First-principles data

compound; space group; case; functional; remark; result
Ni3Si; Pm-3m; Br migration by the interstitial mechanism, at rest Br takes a site of Si and pushes that atom out; RPBE + harmonic transition-state theory on rescaled r2SCAN geometries and vibrations; "not checked against measurements; the small cell strains the interstitial, raising its energy; the small cell strains the saddle, raising its energy; one saddle of the network is mostly a move of host atoms, with an assumed prefactor; most of the impurity would be trapped at vacancies, so a measured diffusivity would be lower; reaching this path from the most stable site may cost more"; "log10 of the diffusion coefficient in m²/s at 100 °C -14.9; log10 of the diffusion coefficient in m²/s at 400 °C -11.8; log10 of the diffusion coefficient in m²/s at 800 °C -10.4; diffusion E_a (local Arrhenius slope, 400 °C) 0.51 eV; log10 of the diffusion pre-exponential factor D_0 (m²/s) at 400 °C -8.0"
OH-terminated α-cristobalite SiO2(101) with 4.9 OH nm⁻² as single silanols; -; "reaction O-AlEt2* + H2 → O-AlHEt* + C2H6 (co-reactant's ligand exchange; following O-H* + AlEt3 → O-AlEt2* + C2H6; the grafted Al is bonded to one O and one OH of the surface), calculated in a cell of 1.63 square nanometers"; transition-state theory on rev-vdW-DF2//r2SCAN+rVV10; r2SCAN+rVV10 missed its lab check on barriers; "decadic logarithm of the rate of passage over the barrier (s⁻¹ per empty site) starting from gas at 1 Torr and 100 °C -16.0; decadic logarithm of the rate of passage over the barrier (s⁻¹ per empty site) starting from gas at 1 Torr and 200 °C -11.5; decadic logarithm of the rate of passage over the barrier (s⁻¹ per empty site) starting from gas at 1 Torr and 300 °C -8.6; decadic logarithm of the rate of passage over the barrier (s⁻¹ per empty site) starting from gas at 1 Torr and 400 °C -6.6"
hydroxylated (001) surface of monoclinic HfO2 with 7.6 bridging OH groups per nm²; -; "surface Hf atom (bonded to 6 O, and to O of the adsorbate; 1.1 Å below the adsorbate-free surface's top heavy atom) beside intact adsorbed acetic acid, at a coverage of 0.95/nm²"; PBEsol ΔSCF on r2SCAN+rVV10 geometries; "its lab check passed, but had no case like this; its calibration, in a metal, may not carry over; at best metastable, as a reacted form is lower; less sure for a transition metal in a compound"; BE(Hf 4f7/2) relative to E_vac of the surface prior to adsorption (single-line experimental calibration) 21.07 eV
Si diffusion along the Σ19 (331)[1-10] symmetric tilt grain boundary in fcc Al; -; -; DFT-r2SCAN; this method missed its lab check; "Q along [1-10] (formation + migration) 0.43 eV; Q along [11-6] (formation + migration) 1.24 eV; minimum activation energy over directions, referenced to bulk diffusion -0.92 eV; Q_gb,min − Q_bulk + E_seg -1.26 eV"